| crystal | symmetry | case | expt. | method | result |
|---|---|---|---|---|---|
| Ta3Mo5 | Imm2 | - | - | vdW-DF2 | DOS near EF (about ±0.2 eV) 0.499 states/eV per atom |
| Pt7In3 | C2/m | at 2.5 GPa | - | DFT-r2SCAN | DOS near EF (about ±0.2 eV) 0.513 states/eV per atom |
| θ-Al2Cu | I4/mcm | -2.4% biaxial strain in the (100) plane | - | DFT-HSE06 | DOS near EF (about ±0.2 eV) 0.284 states/eV per atom; mean biaxial stress (tension positive) -6.047 GPa |
| USbSe | P4/nmm | - | ordered moment 1.5 μB (ZrSiS type, for U) | DFT-PBEsol | DOS near EF (about ±0.2 eV) 2.056 states/eV per atom; degree of spin polarisation around EF 83.03 %; maximum atom-resolved spin moment 2.391 μB |